Simulation summary

Q: What does DFT (PBEsol) give for O-doped wurtzite Al0.67Sc0.33N with O on 12.5% of anion sites and charge-compensating vacancies on 4.17% of cation sites (unstressed, one Al30Sc16N42O6 SQS, uniform polarity inversion across the flat-layer hexagonal state)?
A: The spontaneous polarization (half the charge switched along c) is 99.0 μC/cm².

Q: What does r2SCAN meta-GGA give for an O atom (bonded to 3 In and 1 Zn; 3.76 Å from the defect) at an O vacancy (charge +2; the missing O was bonded to 3 In and 1 Zn; nearest metals In at 2.1 Å, In at 2.2 Å, Zn at 2.3 Å, In at 2.7 Å and Zn at 3.2 Å) in amorphous In-Zn oxide (In:Zn = 2:1) (remark: not checked against measurements; a learned potential made the glass; includes a lasting rearrangement of the glass; without the cell's charged background, about 0.2 eV higher per unit of positive charge; with the core hole its sign may differ)?
A: The initial-state O 1s binding-energy shift (relative to its element's mean in the defect-free film) is 0.33 eV and the initial-state O 1s binding-energy shift (relative to the same atom without the defect) is -0.21 eV.